Simulation summary

Q: What does r²SCAN give for interstitial Zn in HfZrO4 (space group P-1) (an ordered alloy)?
A: The nearest-neighbour distance d_NN of Zn (neighbour: O), charge 0 is 1.92 Å.